When cubic ZrB$_{12}$ (Fm-3m) (at 600 kelvin) is calculated with r2SCAN, the 50% thermal conductivity accumulation frequency is 368 1/cm and the 90% thermal conductivity accumulation frequency is 656 1/cm.

When trigonal MnBaAsO$_{6}$ (P312) (at 300 kelvin) is calculated with r²SCAN+U, the third- to second-order force ratio F$_{3}$/F$_{2}$ in percent at classical thermal displacements is 17, the four-phonon share of heat-carrying phonon scattering in per cent is 5 and the coherences' conductivity κ$_{C}$ as a percentage of total lattice thermal conductivity is 5.

We ran r2SCAN on orthorhombic Zn$_{2}$AgF$_{5}$ (Cmcm) and found that its position of the strongest infrared absorption band is 249 1/cm, its intensity of the strongest IR band is 295 km/mol, its sum of IR intensities is 1664 km/mol and its highest infrared-active longitudinal optical mode frequency is 487 1/cm.

When K2Zr(BO3)2 (R-3m) (at 600 K) is calculated with r2SCAN, the wavenumber below which modes carry 50% of the heat in a polycrystal with 100 nm grains is 84 1/cm and the wavenumber below which modes carry 90% of the heat in a polycrystal with 100 nm grains is 273 1/cm.

When hexagonal Ta$_{5}$S$_{8}$ (P6$_{3}$/mmc) is calculated with r2SCAN (remark: without LO-TO splitting), the highest Γ-point phonon frequency is 411 1/cm.

When valence-band holes in tetragonal Sc$_{2}$Ca$_{2}$Si$_{2}$O (I4/mmm) is calculated with r²SCAN with spin–orbit coupling (remark: The undoped crystal's own electrons and holes change the coefficient by 10 μV/K or more up to 10²⁰ per cm³ at 300 K, up to 10²⁰ at 600 K and up to 10²¹ at 900 K, and the second set's often at heavier doping and lower temperature too. Those values, of which some even have their sign reversed, hang on the overlap, and on giving electrons and holes the same relaxation time. r2SCAN can close a real gap), the Seebeck coefficient (1e+18 cm⁻³ doping, 300 K) is -20 μV K⁻¹, the Seebeck coefficient (1e+19 cm⁻³ doping, 300 K) is -20 μV K⁻¹, the Seebeck coefficient (1e+20 cm⁻³ doping, 300 K) is -13 μV K⁻¹ and the Seebeck coefficient (1e+21 cm⁻³ doping, 300 K) is 16 μV K⁻¹.

We ran r²SCAN+rVV10 on monoclinic CeSrK$_{2}$Se$_{4}$ (P2/m) and found that its average on-site force constant of K is 34 N/m, its average on-site force constant of Sr is 86 N/m, its average on-site force constant of Ce is 147 N/m and its average on-site force constant of Se is 73 N/m.

When hexagonal Al$_{3}$YC$_{3}$ (P6$_{3}$/mmc) is calculated with r²SCAN with spin–orbit coupling (remark: The undoped crystal's own electrons and holes change the coefficient by 10 μV/K or more up to 10¹⁸ per cm³ at 300 K, up to 10¹⁹ at 600 K and up to 10²⁰ at 900 K, and the second set's often at heavier doping and lower temperature too. Those values, of which some even have their sign reversed, hang on the gap, and on giving electrons and holes the same relaxation time. r2SCAN usually makes a gap too narrow. HSE06 gives these bands a gap of 0.60 eV), the intrinsic S at room temperature is -66 μV K⁻¹, the intrinsic S at 600 K is -76 μV K⁻¹ and the intrinsic S at 900 K is -91 μV K⁻¹.

When valence-band holes in orthorhombic AlLiK$_{2}$P$_{2}$ (Ibam) is calculated with r²SCAN with spin–orbit coupling, the Seebeck coefficient (1e+18 cm⁻³ doping, 900 K) is 729 μV K⁻¹, the Seebeck coefficient (1e+19 cm⁻³ doping, 900 K) is 531 μV K⁻¹, the Seebeck coefficient (1e+20 cm⁻³ doping, 900 K) is 334 μV K⁻¹ and the Seebeck coefficient (1e+21 cm⁻³ doping, 900 K) is 149 μV K⁻¹.

When tetragonal In$_{2}$GeSe (I-42d) is calculated with r²SCAN+rVV10, the specific heat capacity at room temperature is 0.252 J g⁻¹ K⁻¹.

We ran r²SCAN and r²SCAN+rVV10 on monoclinic GeO$_{2}$N (Pm) (remark: signs depend on the cell's orientation) and found that its electro-optic coefficient r$_{11}$ is 1.11 pm/V, its electro-optic coefficient r$_{31}$ is -0.93 pm/V, its electro-optic coefficient r$_{33}$ is 0.59 pm/V, its electro-optic coefficient r$_{62}$ is -0.57 pm/V, its electro-optic coefficient r$_{13}$ is -0.34 pm/V and its electro-optic coefficient r$_{21}$ is -0.21 pm/V.

When cristobalite-type GeO$_{2}$ (P4$_{1}$2$_{1}$2) is calculated with r2SCAN (remark: signs depend on the cell's orientation), the lattice contribution to the linear electro-optic coefficient r$_{41}$ is 0.28 pm/V.